DFT results

compound & space group & method & remark & energy of mixing from TiC and TiO in the Fm-3m structure [meV/atom] \\
\hline
Ti$_{4}$CO$_{3}$ & Pm$\bar{3}$m & RPA@r2SCAN & doubtful: the cell and its end members may not have kept one structure & -70.67 \\